First-principles data

| crystal | case | method | remark | barrier height ΔE‡ referenced to the adsorbed reactant state [eV] | transition-state energy relative to the separated reactants [eV] | ΔE‡_rev (adsorbed products → TS) [eV] | maximum rise in energy from any state to a later one on the full reaction and desorption profile [eV] |
|---|---|---|---|---|---|---|---|
| (101) surface of α-cristobalite SiO₂ with 4.9 Q³ silanols per nm² | reaction O-H* + ScCp3 → O-Sc(C5H5)2* + CpH (first ligand exchange), calculated in a cell of 1.63 square nanometers | r²SCAN+rVV10 | this method missed its lab check on barriers | 0.30 | -0.94 | 0.73 | 0.58 |